Computed values

BiCdCl6K (space group No. 149), neutral missing Cl atom, 27-atom supercell
functional: DD-r²SCANH
theoretical energy separation between the highest filled and lowest empty states: 3.690 eV
total spin magnetic moment of the cell: 1 Bohr magnetons
maximum atom-resolved spin moment: 0.452 Bohr magnetons